DFT results

We ran PBE on the (11-20) face of B2 N1 P1 (space group No. 156) (4.3 Å thick) and found that its calculated band gap is 0.20 eV.
We ran HSE06@PBE on ordered W0.5Mo0.5S0.5Te1.5 (space group No. 8) and found that its calculated band gap is 0.96 eV.
We ran r²SCAN+rVV10 on the (001) face of Mo1 Ta1 W2 (space group No. 15) (4.5 Å thick) and found that its calculated band gap is 0.00 eV.
We ran HSE06@PBE on the (10-10) face of 4H-SiC (H-capped slab of thickness 5.4 Å) and found that its ionization potential is 5.72 eV.
We ran LDA on a germanium-for-antimony substitution in chalcopyrite ZnSnSb2 (on 1 of 16 sublattice sites) (remark: doubtful: it includes the strain energy of another functional's geometry) and found that its substitution energy is 0.48 eV.
We ran r2SCAN on the (110) surface of Ti2GaAl (space group Pmmm) (9.3 Å film) and found that its density of states within about 0.2 eV of the Fermi level is 0.960 states/eV per atom.
We ran PBEsol on the (110) surface of Ru2CoCu (space group Pmmm) (4.2 Å film) (remark: doubtful) and found that its mean distance to the nearest neighbour is 2.436 Å, its distance between the film's outermost nuclei is 2.257 Å and its shortest distance between two atoms is 2.353 Å.
When a two-dimensional crystal of Pt1 S1 Se3 Sn1 (space group No. 6) (1-layer slab) is calculated with PET-OMat-S+D3(BJ) (machine-learned potential), the cleavage energy is 0.49 J/m².
When the (10-10) face of Al2 Si1 (space group No. 164) (12.3 Å thick) is calculated with PW91, the work function is 4.24 eV.
When a carbon-for-nitrogen substitution (next to 6 Al) in ordered Al0.75In0.25N (space group No. 221) (C doping level: 12.5%) is calculated with PBE (remark: doubtful: the moment doesn't fit the electron count, so bands are partly filled on this k-mesh), the net spin moment of the cell is 0.728 μB and the largest spin moment on one atom is 0.157 μB.
We ran revTPSS on a nitrogen-for-oxygen substitution (next to 2 Ge and 1 Si) in ordered Ge0.5Si0.5O2 (space group No. 113) (N doping level: 12.5%) and found that its net spin moment of the cell is 1 μB and its largest spin moment on one atom is 0.558 μB.
We ran rev-vdW-DF2 on ordered GeS0.5Se0.5 (space group No. 26) and found that its hole mass (harmonic mean over directions) is 0.442 m_e.
We ran HSE06 on ordered Hf0.5Zr0.25Ti0.25O2 (space group No. 82) and found that its calculated widest gap near the Fermi level is 4.993 eV and its calculated gap between filled and empty levels is 4.993 eV.
When the (100) face of D023 HfAl3 (3.9 Å thick) is calculated with PBE, the density of states within about 0.2 eV of the Fermi level is 0.536 states/eV per atom.
When Al1 F5 Ni1 (space group No. 12) is calculated with HSEsol (remark: doubtful), the calculated widest gap near the Fermi level is 5.681 eV.
We ran r²SCAN+rVV10 on the (111) surface of Co (space group Fd-3m) (5.6 Å film) (remark: doubtful: it includes the strain energy of another functional's geometry) and found that its surface energy is 2.99 J/m². Experiment gives Co (phase not stated) a mean surface energy of 1.95 J/m² (at melting point).
We ran PBE on the (001) face of gamma-TaNO (19.3 Å thick) and found that its surface energy is 1.06 J/m².
We ran PBEsol on SnGeO4 (space group I41md) (remark: doubtful) and found that its static permittivity is 16.4.
When the (100) surface of Sb2Te3 (space group Immm) (6.5 Å film) is calculated with LDA (remark: doubtful: it includes the strain energy of another functional's geometry), the surface energy is 0.37 J/m².
When In substituting for Zr in TiZrS3Se (space group P3m1) (1 in 4) is calculated with rev-vdW-DF2, the lattice constant a is 3.565 Å, the lattice constant c is 11.62 Å, the mean distance from the doped site to its 6 nearest neighbours is 2.613 Å and the change in volume per atom is -0.118 %.
When the (11-20) surface of Ga2Al2N3P (space group P3m1) (8.3 Å film) is calculated with LDA, the electron affinity is 4.15 eV.
When a (10-10) surface slab of S1 Ti1 (thickness ≈ 8 Å, Te substituted for the outermost S) is calculated with PBE, the work function is 3.99 eV.
We ran RPBE on Co3Ag (space group Pm-3m) and found that its density of states within about 0.4 eV of the Fermi level is 1.022 states/eV per atom, its spin polarisation near the Fermi level is -74.80 % and its largest spin moment on one atom is 1.732 μB.
When the (100) face of tetragonal rutile SnO2 (9.5 Å thick) is calculated with LDA, the ionization potential is 8.37 eV. In the lab, SnO2 (P42/mnm) shows an ionisation energy of 7.9 eV.